| formula | space group | case | theory | remark | result |
|---|---|---|---|---|---|
| Pca2_1 HfO<sub>2</sub> (001) slab in vacuum (12 cation layers) | - | polar axis c, with 2 H2O taken up on each face and 1 × (H⁺ taken off on the positive face and H⁺ added on the negative face) per 26 Å² cell | PBEsol on r2SCAN+rVV10 geometries | not checked against measurements | surface energy σ (mean of both faces, relative to the crystal and free H2O at 0 K) -0.29 J m⁻²; formation energy relative to monoclinic P21/c bulk and gas-phase H<sub>2</sub>O at 0 K 20.9 meV per cation; relative energy of the parent bulk polymorph, referenced to bulk monoclinic P21/c 60.0 meV per cation |
| Ti(OEt)4 adsorbed on hydroxylated α-Al2O3(0001), with 15.3 bridging OH per nm² | - | coverage 0.73 per nm², intact | r2SCAN+rVV10 | - | d<sub>min</sub>(Ti_ads-O_surf) 2.25 angstrom; shortest O-H···O hydrogen bond length, from surface H to acceptor O 1.77 angstrom; largest Δd(Ti-O) on adsorption 0.066 angstrom; largest Δd(C-O) on adsorption 0.013 angstrom |
| Li<sub>7</sub>Ge<sub>2</sub> | Cmmm | r2SCAN structure, axes c < a < b | HSE06 + Boltzmann transport with a constant relaxation time | the same calculation in r2SCAN missed its lab check on Hall coefficients for a constant mean free path; so anisotropic that a polycrystal's value can lie far from the mean | normal Hall coefficient at 295 K (low field along a, negative for n-type conduction) -7.65 ×10⁻¹⁰ m³/C; ordinary Hall coefficient R<sub>0</sub> at 295 K in a weak field parallel to b (negative for electron-like carriers) 1.97 ×10⁻¹⁰ m³/C; initial slope dρ_H/dB of the ordinary Hall resistivity at 295 K for B ∥ c (negative if electron-like) -3.29 ×10⁻¹⁰ m³/C; low-field ordinary Hall constant at 295 K, averaged over field directions (positive if hole-like) -2.99 ×10⁻¹⁰ m³/C |
| H<sub>3</sub>O⁺-promoted hydrolysis of the Si–N bond of the Si3N4 model cluster Si(NH<sub>2</sub>)<sub>2</sub>F-N(SiH<sub>3</sub>)<sub>2</sub> in water | - | 3 further explicit waters, etchant at 1 mol/L, associative path | ωB97M-V/SMD//B3LYP-D4 | this method missed its lab check; the change with temperature is unreliable; probably overstates the barrier, as another protonated group would leave first; ωB97M-V's Si-N barriers are far below those from measured etch rates | activation free energy at 80 °C (largest rise from the reactants or any earlier minimum) 49.4 kJ/mol; log10 of the Eyring rate constant per bond (s⁻¹) at 80 °C and 1 M etchant 5.6; activation free energy at 160 °C (largest rise from the reactants or any earlier minimum) 54.3 kJ/mol; log10 of the Eyring rate constant per bond (s⁻¹) at 160 °C and 1 M etchant 6.4 |
| Al/Rh-terminated RhAl(110) with adsorbed Rh(C<sub>2</sub>H<sub>4</sub>)<sub>2</sub> | - | - | rev-vdW-DF2 | - | Bader net charge Q<sub>ads</sub> -0.71 e; ΔΦ upon adsorption (1 adsorbate per 1.01 nm²) -0.68 eV; largest harmonic frequency of the adsorbed species 3123 cm-1 |
| fragmentation of gaseous AlCl(OH) into AlCl and OH⁻ upon electron capture | - | - | r2SCAN-D4//ωB97X-D3(BJ) | not checked against measurements | 0 K thermochemical limit for the reaction 2.01 eV |
| Nb | Im-3m | step along [1-11] on the (110) surface, unreconstructed, one layer high, from the vicinal (6 5 -1) surface with terraces 14.8 Å wide | LDA on rescaled PBEsol geometries | the same calculation in r2SCAN+rVV10 missed its lab check | formation energy per step-edge period 441 meV; ledge energy per unit length 156.0 meV/Å |
| a-In–Ga–Zn–O with cation ratio In:Ga:Zn = 2:1:1 | - | O atom (neighbours In at 2.06 Å (which has 5 O), In at 2.13 Å (6 O), In at 2.15 Å (5 O); 2.97 Å from the defect) at an O vacancy (charge +2; the missing O was bonded to 1 In and 2 Ga; nearest metals In at 2.1 Å, Ga at 2.6 Å, Ga at 2.7 Å, Zn at 3.2 Å and In at 3.3 Å) | LAK with a full core hole on r2SCAN geometries | such values missed their lab check; a learned potential made the glass | chemical shift of the O K absorption edge onset vs. the same atom with the defect absent -0.42 eV; defect-induced shift of the same atom's O K-edge absorption centroid -0.10 eV |